Formula & System & Theory & Remark & Result \\
\hline
gas-phase reaction InH2(NEtMe) → InH2(NHMe) + C2H4 & - & PBE0-D3(BJ) & not checked against measurements & activation enthalpy at 298 K (one step) 264.4 kJ/mol; activation entropy at 298 K and 1 bar (one step) 11 J/(mol K) \\
gas-phase reaction CoCp(CO) + Si(CH3)(OSiH3)3 → Co(Si(OSiH3)3)(CH3)Cp(CO) & second reactant: a molecular model of a methyl; surface modeled: a low-k organosilicate & PBE0-D3(BJ)//ωB97X-D3(BJ) & not checked against measurements; another of the model's groups binds in the highest saddle, which may lie too low & activation enthalpy at 298 K (from separated reactants, singlet path) 59.9 kJ/mol \\
gas-phase reaction CH2CHOH → C2H2 + H2O & - & rev-vdW-DF2//PBE0-D3(BJ) & the same calculation in ωB97M-V missed its lab check on main-group barriers & activation enthalpy at 298 K (one step) 308.9 kJ/mol \\
gas-phase reaction MoCl5 + B(OH)(OSiH3)2 → Mo(OB(OSiH3)2)Cl4 + HCl & second reactant: a molecular model of boron's hydroxyl; surface modeled: silica & ωB97M-V//ωB97X-D3(BJ) & not checked against measurements & activation enthalpy at 298 K (from separated reactants, doublet path) 22.9 kJ/mol \\
gas-phase reaction Sn(NHtBu)4 → Sn(NH2)(NHtBu)3 + Me2C=CH2 & - & PBE0-D3(BJ) & not checked against measurements & activation enthalpy at 298 K (one step) 256.9 kJ/mol; activation entropy at 298 K and 1 bar (one step) -7 J/(mol K) \\
gas-phase reaction Sn(iPr)4 → SnH(iPr)3 + propene & - & r2SCAN-D4//PBE0-D3(BJ) & not checked against measurements & activation enthalpy at 298 K (one step) 284.6 kJ/mol \\
gas-phase reaction H2O + Si(NH2)(OSiH3)3 → NH3 + Si(OH)(OSiH3)3 & second reactant: a molecular model of an amino group on oxide; surface modeled: silicon oxynitride & PW6B95-D3(BJ)//ωB97X-D3(BJ) & not checked against measurements & activation enthalpy at 298 K (from separated reactants, singlet path) 78.8 kJ/mol \\
gas-phase reaction SnMe3(OtBu) → SnMe3(OH) + Me2C=CH2 & - & r2SCAN-D4//PBE0-D3(BJ) & not checked against measurements & activation enthalpy at 298 K (one step) 227.2 kJ/mol \\
gas-phase reaction Sn(hmds)2 + NH3 → Sn(NH2)(hmds) + SiMe3(NHSiMe3) & hmds: bis(trimethylsilyl)amido & ωB97M-V//PBE0-D3(BJ) & not checked against measurements; the barrier from the reactants' complex may be much higher & activation enthalpy at 298 K (one step, from separated reactants) 8.8 kJ/mol; Gibbs energy of activation at 298 K and 1 bar (one step, from separated reactants) 57 kJ/mol; Gibbs energy of activation at 500 K and 1 bar (one step, from separated reactants) 90 kJ/mol; Gibbs energy of activation at 700 K and 1 bar (one step, from separated reactants) 123 kJ/mol \\
the gas-phase ligand exchange ZrCl4 + SiH2I2 → ZrCl3I + SiH2ClI & - & PBE0-D3(BJ)//ωB97X-D3(BJ) & not checked against measurements & activation enthalpy at 298 K (from separated reactants, singlet path) 68.8 kJ/mol \\
gas-phase reaction Ga(NHtBu)3 → Ga(NH2)(NHtBu)2 + Me2C=CH2 & - & r2SCAN-D4//PBE0-D3(BJ) & not checked against measurements & activation enthalpy at 298 K (one step) 258.9 kJ/mol \\
gas-phase reaction BH2(nPr) → BH + C3H8 & - & r2SCAN-D4//PBE0-D3(BJ) & not checked against measurements; the saddle lies below the separated products & activation enthalpy at 298 K (one step) 371.9 kJ/mol \\
gas-phase reaction Te(NEtMe)2 → Te(NHMe)(NEtMe) + C2H4 & - & r2SCAN-D4//PBE0-D3(BJ) & not checked against measurements & activation enthalpy at 298 K (one step) 234.9 kJ/mol \\
gas-phase ligand exchange between Rh(CH2CHCH2)3 and SiH2I2 to form Rh(CH2CHCH2)2I and SiH2ICH2CHCH2 & - & r2SCAN-D4//ωB97X-D3(BJ) & not checked against measurements & activation enthalpy at 298 K (from separated reactants, singlet path) 31.1 kJ/mol \\
gas-phase reaction SiCl3(CH2CH2CH3) + SiF(OH)(OSiH3)2 → SiCl2(CH2CH2CH3)(OSiF(OSiH3)2) + HCl & second reactant: a molecular model of a silanol beside a fluoride; surface modeled: silica & PW6B95-D3(BJ)//ωB97X-D3(BJ) & not checked against measurements; part of the path wasn't followed, so the barrier may be higher & activation enthalpy at 298 K (from separated reactants, singlet path) 49.4 kJ/mol \\
the gas-phase reaction Mo(OMe)6 + H2O → Mo(OH)(OMe)5 + MeOH & - & ωB97M-V//PBE0-D3(BJ) & not checked against measurements; the barrier from the reactants' complex may be much higher & activation enthalpy at 298 K (one step, from separated reactants) 57.3 kJ/mol; Gibbs energy of activation at 298 K and 1 bar (one step, from separated reactants) 110 kJ/mol; Gibbs energy of activation at 500 K and 1 bar (one step, from separated reactants) 145 kJ/mol; Gibbs energy of activation at 700 K and 1 bar (one step, from separated reactants) 179 kJ/mol \\
protolysis reaction TiF4(g) + (CH3)2NNH2(g) → Ti(CH3N(CH3)NH)F3(g) + HF(g) & - & r2SCAN-D4//ωB97X-D3(BJ) & the same calculation in ωB97M-V missed its lab check on activation energies; the saddle lies below the separated products & activation enthalpy at 298 K (from separated reactants, singlet path) 13.9 kJ/mol \\
the gas-phase reaction SiCl3OC(CH3)(CHC(CH3)(O)) → CH3CCC(CH3)O + SiCl3OH & - & rev-vdW-DF2//PBE0-D3(BJ) & the same calculation in ωB97M-V missed its lab check on main-group barriers & activation enthalpy at 298 K (one step) 286.2 kJ/mol \\
gas-phase reaction SiH2Br2 → SiBr2 + H2 & - & ωB97M-V//PBE0-D3(BJ) & this method missed its lab check on main-group barriers & activation enthalpy at 298 K (one step) 289.9 kJ/mol \\
the gas-phase reaction Si(nPr)Cl3 + NH3 → Si(nPr)Cl2(NH2) + HCl & - & CCSD(T)//PBE0-D3(BJ) & not checked against measurements; the barrier from the reactants' complex may be much higher & activation enthalpy at 298 K (one step, from separated reactants) 58.3 kJ/mol \\
gas-phase ligand exchange between MoF6 and Zn(C2H5)2 to form Mo(C2H5)F5 and Zn(C2H5)F & - & PW6B95-D3(BJ)//ωB97X-D3(BJ) & not checked against measurements & activation enthalpy at 298 K (from separated reactants, singlet path) 20.4 kJ/mol \\
gas-phase reaction HfCpCl3 + cyclo[OSiH2OSiH2] → Hf(OSiH2OSiH2Cl)CpCl2 & second reactant: a molecular model of a siloxane ring of two Si; surface modeled: silica & PW6B95-D3(BJ)//ωB97X-D3(BJ) & not checked against measurements & activation enthalpy at 298 K (from separated reactants, singlet path) -43.2 kJ/mol \\
the gas-phase abstraction SiH2Cl2 + CH3 → SiH2Cl + CH3Cl & - & r2SCAN-D4//ωB97X-D3(BJ) & the same calculation in ωB97M-V missed its lab check on activation energies & activation enthalpy at 298 K (from separated reactants, doublet path) 121.4 kJ/mol \\
gas-phase oxygen transfer Rh(acac)(CO) + N2O → RhO(acac)(CO) + N2 & acac: acetylacetonate & r2SCAN-D4//ωB97X-D3(BJ) & the same calculation in ωB97M-V missed its lab check on activation energies; part of the path wasn't followed, so the barrier may be higher & activation enthalpy at 298 K (from separated reactants, triplet path) 71.6 kJ/mol \\